First-principles data

| formula | symmetry | system | theory | a-axis ρ₀λ figure of merit in the constant-mean-free-path approximation [×10⁻¹⁶ Ω m²] | ρ₀λ product along c (constant mean free path approximation) [×10⁻¹⁶ Ω m²] | ρ_0λ from the directionally averaged conductivity in the constant-mean-free-path approximation [×10⁻¹⁶ Ω m²] |
|---|---|---|---|---|---|---|
| TlCu2Se2 | I4/mmm, #139 | r2SCAN structure | r²SCAN + SOC | 17.2 | 61.4 | 22.7 |